r2SCAN run on amorphous In-Ga-Zn-O (In:Ga:Zn = 2:1:1), O atom (bonded to 1 In, 1 Ga and 1 Zn; 3.27 Å from the defect) at interstitial H (charge -1; as H on metal; nearest metals Ga at 1.6 Å, In at 2.1 Å, Ga at 2.9 Å, Ga at 3.3 Å and Ga at 3.7 Å) (remark: not checked against measurements; a learned potential made the glass; usually not the lowest form at this charge; includes a lasting rearrangement of the glass; without the cell's charged background, about 0.2 eV higher per unit of positive charge; with the core hole its sign may differ) finished: O 1s BE shift (initial state only) vs. mean O BE of the defect-free film = 0.12 eV, initial-state O 1s core-level binding energy shift relative to the same atom in the defect-free structure = -0.01 eV
r2SCAN run on amorphous InGaZnO4 of low density (5.53 g/cm³), O atom (bonded to 1 In, 1 Ga and 1 Zn; to 1 In, 1 Ga and 2 Zn without the defect; 3.99 Å from the defect) at interstitial H (charge +1; as a hydroxyl; nearest metals In at 2.6 Å, Ga at 2.6 Å, In at 3.0 Å, Ga at 3.0 Å and Zn at 3.5 Å) (remark: not checked against measurements; a learned potential made the glass; includes a lasting rearrangement of the glass; without the cell's charged background, about 0.2 eV higher per unit of positive charge; with the core hole its sign may differ) finished: O 1s BE shift (initial state only) vs. mean O BE of the defect-free film = -0.20 eV, initial-state O 1s core-level binding energy shift relative to the same atom in the defect-free structure = 0.02 eV
r2SCAN run on amorphous In-Ga-Zn-O (In:Ga:Zn = 3:1:2), O atom (bonded to 3 In and 1 Zn; 3.13 Å from the defect) at an O vacancy holding two H (charge +2; as one H on metal and a hydroxyl; the missing O was bonded to 2 In and 1 Ga; nearest metals In at 2.1 Å, In at 2.4 Å, Ga at 2.4 Å, Ga at 3.2 Å and Zn at 3.5 Å) (remark: not checked against measurements; a learned potential made the glass; without the cell's charged background, about 0.2 eV higher per unit of positive charge; with the core hole its sign may differ) finished: O 1s BE shift (initial state only) vs. mean O BE of the defect-free film = 0.45 eV, initial-state O 1s core-level binding energy shift relative to the same atom in the defect-free structure = 0.36 eV
r2SCAN run on amorphous In-Ga-Zn-O (In:Ga:Zn = 3:1:1), O atom (neighbours Ga at 1.91 Å (which has 4 O), In at 2.16 Å (5 O), In at 2.18 Å (6 O), In at 2.33 Å (6 O); 2.5 Å from the defect) at an O vacancy (charge 0; the missing O was bonded to 3 In and 1 Ga; nearest metals In at 2.1 Å, In at 2.1 Å, Ga at 2.2 Å, In at 2.4 Å and In at 2.6 Å) (remark: not checked against measurements; a learned potential made the glass; it may ionize in a larger cell; with the core hole its sign may differ) finished: O 1s BE shift (initial state only) vs. mean O BE of the defect-free film = 0.62 eV, initial-state O 1s core-level binding energy shift relative to the same atom in the defect-free structure = 0.59 eV
r2SCAN run on amorphous In-Ga-Zn-O (In:Ga:Zn = 2:1:2), O atom (bonded to 3 In; 3.63 Å from the defect) at an O vacancy holding two H (charge 0; as two H on metals; the missing O was bonded to 1 In, 1 Ga and 2 Zn; nearest metals Zn at 2.0 Å, Zn at 2.0 Å, Ga at 2.5 Å, In at 2.8 Å and Zn at 3.1 Å) (remark: not checked against measurements; a learned potential made the glass; includes a lasting rearrangement of the glass; with the core hole its sign may differ) finished: O 1s BE shift (initial state only) vs. mean O BE of the defect-free film = -0.32 eV, initial-state O 1s core-level binding energy shift relative to the same atom in the defect-free structure = 0.07 eV